Simulation summary

We ran r2SCAN on B6 Ta5 Zr1 (#12) (+2% (001) biaxial strain, out-of-plane dimension fixed) and found that its density of states N(E) averaged over approximately EF ± 0.4 eV is 0.196 states/eV per atom, its strain-induced change in total energy is 17.52 meV per atom and its mean in-plane normal stress in the tension-positive convention is 10.86 GPa.